DFT results

r²SCAN-D4//ωB97X-D3(BJ) gives the gas-phase dissociative electron attachment e⁻ + MoO(OEt) → MoO + OEt⁻ (remark: not checked against measurements) a 0 K thermochemical threshold energy of 2.86 eV.

B2GP-PLYP-D3(BJ)//ωB97X-D3(BJ) predicts that the gas-phase dissociative ionization e⁻ + AlMe2(hfac) → AlMe(hfac) + CH3⁺ + 2 e⁻ (hfac: hexafluoroacetylacetonato) (remark: not checked against measurements) has a 0 K thermochemical threshold energy of 12.37 eV.